{"formula": "wurtzite MgTe(10-10) slab", "case": "4.0 Å thick film", "xc": "DFT (PBE)", "ionization energy [eV]": 5.74}
{"formula": "NaNbO3(11-20) slab", "sg": "R3c, rhombohedral", "case": "10.8 Å thick film", "xc": "DFT-LDA", "ionization energy [eV]": 6.87}
{"formula": "Al2CTe(11-20) slab", "sg": "R3m, rhombohedral", "case": "9.2 Å thick film", "xc": "HSE06@PBE", "ionization energy [eV]": 4.91}
{"formula": "ZrSiC2(11-20) slab", "sg": "R3m, rhombohedral", "case": "9.9 Å thick film", "xc": "HSE06@PBE", "ionization energy [eV]": 3.98}
{"formula": "chalcopyrite CuGaSe2(110) slab", "case": "8.1 Å thick film", "xc": "PBE+D3", "ionization energy [eV]": 5.00}
{"formula": "Ga3AlAs2P2(010) slab", "sg": "Cm, monoclinic", "case": "5.9 Å thick film", "xc": "DFT (r2SCAN)", "ionization energy [eV]": 5.54}
{"formula": "SnSiO4", "sg": "P-421m", "case": "(100) surface, 4.5 Å film", "xc": "PBEsol+D3(BJ)", "ionization energy [eV]": 7.88}
{"formula": "BiSi2NbO8(100) slab", "sg": "I-4m2, tetragonal", "case": "6.9 Å thick film", "xc": "DFT (PBE)", "ionization energy [eV]": 6.62}
{"formula": "body-centered tetragonal ZnO(100) slab", "case": "8.4 Å thick film", "xc": "HSE06@PBE", "ionization energy [eV]": 7.18, "experimental value": "ZnO (P63mc): ionisation energy 7.82 eV (photoemission threshold)"}
{"formula": "ordered Sb2S1.5Te1.5(010) slab", "sg": "C2/m, monoclinic", "case": "8.1 Å thick film", "xc": "DFT (r2SCAN)", "ionization energy [eV]": 5.01}
{"formula": "InGaAlSb3(11-20) slab", "sg": "P3m1, trigonal", "case": "4.4 Å thick film", "xc": "PW91", "ionization energy [eV]": 4.96}
{"formula": "CdZnTe2", "sg": "P3m1", "case": "(11-20) surface, 4.4 Å film", "xc": "DFT (PBEsol)", "ionization energy [eV]": 5.61}